When the activated complex of the gas-phase reaction in which Si2Cl6 silylates MoBr4 to yield Mo(SiCl3)Br3 and SiBrCl3 (triplet path) is calculated with ωB97X-D3(BJ), the d(Mo–Br) of the breaking bond is 2.42 Å, the bond order (Mayer) of the Mo–Br bond undergoing cleavage is 1.09, the length of the Si-Si bond being cleaved is 2.81 Å, the Mayer bond order of the breaking Si-Si bond is 0.31, the r_Mo–Si (forming bond) is 2.58 Å and the Mayer bond order (MBO) of the Mo–Si bond being formed is 0.61. We ran ωB97X-D3(BJ) on the gas-phase ligand-exchange TS for MoO2Br2 + TiCl4 → MoO2BrCl + TiBrCl3 (singlet path, step 1 of 2) and found that its r(Mo–Br) of the scissile bond is 2.47 Å, its Mayer bond order (MBO) of the Mo–Br bond cleaved during the reaction is 0.83, its r(Ti–Cl) of the scissile bond is 2.24 Å, its Mayer bond order (MBO) of the Ti–Cl bond cleaved during the reaction is 0.92, its Mo-Cl bond distance (bond that forms during the reaction) is 2.88 Å and its Mayer bond order of the Mo–Cl bond formed in the reaction is 0.30.